Calculated properties

DFT-r2SCAN gives Zr₂Hf₂S₇Se (space group Cm, monoclinic) an electron effective mass of 0.33 electron masses.